Computed values

We ran r2SCAN meta-GGA on B2BaO3S3Zr (No. 1) (remark: without LO-TO splitting) and found that its maximum zone-center phonon frequency (no LO-TO splitting) is 1243 cm⁻¹.